Calculated properties

## Mn3ZnCN [P-3m1]
DFT (r2SCAN) results
D(EF): 0.32 per eV per atom

## copper cobalt sulfide (CuCo3S8) [R-3]
DFT (r2SCAN) results
D(EF): 0.31 per eV per atom

## HfZrPd2 [Amm2]
DFT (r2SCAN) results
D(EF): 0.53 per eV per atom

## Y-Co-Ni compound YCo2Ni [R-3m]
DFT (r2SCAN) results
D(EF): 0.50 per eV per atom